compound; space group; system; method; E_g (PBEsol) [eV]; observed
Ti3S; Cmcm; compare: mixture; GGA-PBEsol; 0.00; Ti3S (phase not stated): band gap = 0 eV (metallic, no gap)